At the rev-vdW-DF2 level, the band of the antisymmetric deformation of CH3 bonded to N (4 modes per cell) at the reacting site after the step SiMe3(NMe2) → SiMe3* + NMe2* on clean Al(111) (supercell cross-section 1.1 nm²) (remark: such values missed their lab check in r2SCAN+rVV10; the product may have lower forms) shows an intensity-weighted average harmonic wavenumber of 1435 cm⁻¹.
According to r²SCAN, the yttrium-silicon pair (YGe–SiGe) in α-quartz germanium dioxide (space group P3121, no. 152) (charge -1, C1 symmetry, local vibrational mode: the highest of 7, mainly a stretch of O-Si) (remark: its lab check passed, but had no case like this; the structure may be metastable in r2SCAN) has a harmonic wavenumber of 1052 cm⁻¹, a harmonic wavenumber for ²⁸Si → ³⁰Si isotopic substitution at the Si atom of the defect of 1040 cm⁻¹ and a harmonic frequency ω with an O atom 1.58 Å away from the defect's Si labeled as ¹⁸O instead of ¹⁶O of 1024 cm⁻¹.
At the GGA-PBEsol level, the band of the bend of OH bonded to Mg and Si (mixed with the motion of the slab's own bonds; one mode per cell) at the reacting site after the step Mg-O-H* + Hf(NMe2)4 → Mg-O-Hf(NMe2)3* + HNMe2 (earlier: MgCp2 binds at O-H and loses Cp as CpH, then H2O replaces the grafted group's Cp with OH, releasing CpH) on α-cristobalite SiO2(101) with 4.9 single silanols per nm² (1.6 nm² cell) (remark: such values missed their lab check in r2SCAN+rVV10; the product may have lower forms) shows a harmonic wavenumber of 1031 cm⁻¹.
At the r²SCAN level, the hydrogen-vacancy pair (H_i–Vac_Al) in θ-alumina (charge -1, Cs symmetry, local vibrational mode: the only one, mainly a stretch of O-H) shows a harmonic wavenumber of 3633 cm⁻¹, an ω_harm (defect H → D) of 2644 cm⁻¹ and a harmonic frequency ω with an O atom 0.97 Å away from the defect's H labeled as ¹⁸O instead of ¹⁶O of 3622 cm⁻¹.
According to r²SCAN, a nitrogen substitutional on oxygen (NO) in ferroelectric orthorhombic hafnium oxide (charge +3, at a 3-fold site of O, C1 symmetry, local vibrational mode: the 2nd highest of 2, an asymmetric O-N-Hf stretch) (remark: its lab check passed, but had no case like this; may lie within the host's longitudinal optical band) has a harmonic wavenumber of 816 cm⁻¹, a harmonic vibrational frequency with the defect's ¹⁴N replaced by ¹⁵N of 800 cm⁻¹ and a harmonic frequency ω with an O atom 1.46 Å away from the defect's N labeled as ¹⁸O instead of ¹⁶O of 804 cm⁻¹.
At the r2SCAN+rVV10 level, the band of the antisymmetric N-H stretch of hydrogen-bonded NH2 bonded to Si (one mode per cell) at the reacting site after the step N-H* + HfCl4 → N-HfCl3* + HCl on (10-10)-oriented β-Si3N4 with 4.5 NH2 and 4.5 NH surface species per nm² (supercell cross-section 1.3 nm²) (remark: such values missed their lab check in r2SCAN+rVV10; the product may have lower forms) shows a harmonic wavenumber of 3538 cm⁻¹ and a harmonic wavenumber after deuteration (H → D) of 2606 cm⁻¹.
At the rev-vdW-DF2 level, the band of the rock of CH2 bonded to C and N (mixed with the rock of CH3 bonded to C; the lower in wavenumber of 2 such; 2 modes per cell) at the reacting site before the step O-SiH2(NEt2)* + H2O → O-SiH2(OH)* + HNEt2 (earlier: SiH2(NEt2)2 binds at O-H and loses NEt2 as HNEt2) on amorphous InGaZnO4 surface model (OH coverage = 6.9 nm⁻²) (supercell cross-section 1.2 nm²) (remark: such values missed their lab check in r2SCAN+rVV10; one small patch, and a learned potential made the glass) shows an intensity-weighted average harmonic wavenumber of 776 cm⁻¹.
At the r2SCAN+rVV10 level, a gain peak (mostly the antisymmetric deformation of CH3 bonded to Ge) in the infrared difference spectrum (after less before, reacting groups only, field normal to the surface, 20 cm-1 line width) of the step GeH3CH3(g) → GeH2CH3* + H* (at the two atoms of one dimer (bare Si and bare Si)) on bare silicon (001) surface with a 2×1 reconstruction (supercell cross-section 2.4 nm²) (remark: the product may have lower forms) shows a harmonic wavenumber of 1447 cm⁻¹.
According to rev-vdW-DF2, the band of the bend of OH bonded to Hf and two La (the highest in wavenumber of 4 such; one mode per cell) at the reacting site after the step O-HfCl3* + H2O → O-HfCl2(OH)* + HCl (earlier: HfCl4 binds at O-H and loses Cl as HCl) on La2O3(0001) (hexagonal, hydroxylated, 10.0 OH/nm²) (supercell cross-section 1.2 nm²) (remark: such values missed their lab check in r2SCAN+rVV10; one of several forms of this termination; the product may have lower forms) has a harmonic wavenumber of 818 cm⁻¹.
At the HSE06 at r2SCAN's lattice level, the hydrogen-sodium pair (H_i–Na_Ca) in cubic calcium fluoride (charge 0, C2v symmetry, local vibrational mode: the 2nd highest of 4, a bend or wag of H across its bonds to F and F) shows a harmonic wavenumber of 1553 cm⁻¹.
According to r²SCAN, the hydrogen-chlorine pair (H_i–Cl_Se) in 2H-tungsten diselenide (2H polytype, at the measured lattice, charge 0, Cs symmetry, local vibrational mode: the 2nd highest of 3, a bend or wag of H across its bonds to W and Cl) has a harmonic wavenumber of 781 cm⁻¹ and an ω_harm (defect H → D) of 559 cm⁻¹.
According to RPBE at r2SCAN's lattice, the silicon-nitrogen pair (SiHf–NO) in HZO (space group Pc, no. 7) (polar orthorhombic phase, Hf and Zr in alternate (001) planes, charge +2, at a 4-fold site of O, C1 symmetry, local vibrational mode: the 3rd highest of 4, mainly a stretch of O-Si) (remark: its lab check passed, but had no case like this) has a harmonic wavenumber of 817 cm⁻¹.
According to GGA-PBEsol, the band of the symmetric C-H stretch of CH3 bonded to Zn (one mode per cell) at the reacting site after the step Zn(CH3)2(g) + H* → ZnCH3* + CH4(g) (at a surface P atom; with one H on each dimer) on H-covered (2×2)-In0.5Ga0.5P(001) (supercell cross-section 1.3 nm²) (remark: the product may have lower forms) has a harmonic wavenumber of 2961 cm⁻¹.
According to GGA-PBEsol, the band of the wag of SH2 bonded to Zn (the 3rd highest in wavenumber of 3 such; one mode per cell) at the reacting site after the step S-H* + MoO2Cl2 → S-MoO2Cl* + HCl on one-third dissociated H2S monolayer on zinc-blende ZnS(110) (one molecule per surface Zn, fragments SH and H) (supercell cross-section 1.2 nm²) (remark: the product may have lower forms) has a harmonic wavenumber of 532 cm⁻¹.
According to r2SCAN+rVV10, the band of the symmetric C-H stretch of CH3 bonded to N (6 modes per cell) at the reacting site after the step S-H* + Hf(NMe2)4 → S-Hf(NMe2)3* + HNMe2 on Ge(100)-(2×1):H,SH (one of each per dimer, SH at the same end of every dimer in a row) (supercell cross-section 1.3 nm²) (remark: the product may have lower forms) has an intensity-weighted average harmonic wavenumber of 2940 cm⁻¹, an anharmonic frequency (Morse estimate) of 2808 cm⁻¹ and a harmonic wavenumber after deuteration (H → D) of 2110 cm⁻¹.
According to RPBE at r2SCAN's lattice, the sodium-aluminum pair (NaZn–AlZn) in wurtzite zinc oxide (charge 0, C1 symmetry, local vibrational mode: the 3rd highest of 7) (remark: its lab check passed, but had no case like this) has a harmonic wavenumber of 680 cm⁻¹.
At the GGA-PBEsol level, the carbon-carbon pair (CS–CS) in 2H-molybdenum disulfide (2H polytype, at the measured lattice, charge -1, D3h symmetry, local vibrational mode: the highest of 5, shared by the defect's C and C) shows a harmonic wavenumber of 721 cm⁻¹.
At the HSE06 at r2SCAN's lattice level, interstitial H next to interstitial O in cubic Y2O3 (space group Ia-3) (charge +1, C1 symmetry, local vibrational mode: the highest of 4, mainly a stretch of O-H) (remark: the structure may be metastable in r2SCAN; rough, as the stretch pulls hard on its neighbours) shows a harmonic wavenumber of 3413 cm⁻¹.
According to GGA-PBEsol, the band of the Ti-N stretch of N bonded to two C and Ti (one mode per cell) at the reacting site after the step Ti(NMe2)4 → Ti(NMe2)3* + NMe2* on clean Ru(0001) (supercell cross-section 1.0 nm²) (remark: such values missed their lab check in r2SCAN+rVV10; the product may have lower forms) has a harmonic wavenumber of 545 cm⁻¹.
At the rev-vdW-DF2 level, the band of the Hf-Cl stretch of Cl bonded to Hf (mixed with the antisymmetric Zr-O stretch of O bonded to Hf and two Zr; one mode per cell) at the reacting site after the step O-H* + HfCl4 → O-HfCl3* + HCl on hydroxylated m-ZrO2(-111) surface at a bridging OH coverage of 4.5 nm⁻² (supercell cross-section 1.3 nm²) (remark: such values missed their lab check in r2SCAN+rVV10; the product may have lower forms; less sure, as it couples to atoms that were held) shows a harmonic wavenumber of 337 cm⁻¹.
At the rev-vdW-DF2 level, the band of the umbrella of CH3 bonded to Al (one mode per cell) at the reacting site after the step AlHMe2 → AlMe2* + H* on clean Mo(110) (supercell cross-section 1.1 nm²) (remark: such values missed their lab check in r2SCAN+rVV10; the product may have lower forms) shows a harmonic wavenumber of 1157 cm⁻¹.
According to PBEsol at r2SCAN's lattice, Al on Si's site next to interstitial H in ZrSiO4 (space group I41/amd) (charge 0, C1 symmetry, local vibrational mode: the 2nd highest of 4, a bend or wag of H across its bond to O) (remark: may lie within the host's longitudinal optical band) has a harmonic wavenumber of 1128 cm⁻¹.
At the r2SCAN+rVV10 level, a gain peak (mostly the symmetric C-H stretch of CH3 bonded to C) in the infrared difference spectrum (after less before, reacting groups only, field normal to the surface, 20 cm-1 line width) of the step ZnEt2 → ZnEt* + Et* on clean Rh(111) (supercell cross-section 1.0 nm²) (remark: such values missed their lab check in r2SCAN+rVV10; the product may have lower forms) shows a harmonic wavenumber of 2901 cm⁻¹.
At the HSE06 at r2SCAN's lattice level, B on Si's site next to Mg on Si's site in 4H-SiC (space group P63mc) (4H polytype, charge -1, C1 symmetry, local vibrational mode: the 2nd highest of 3, in a phonon gap) (remark: its lab check passed, but had no case like this; the ground state's spin is unsure) shows a harmonic wavenumber of 700 cm⁻¹.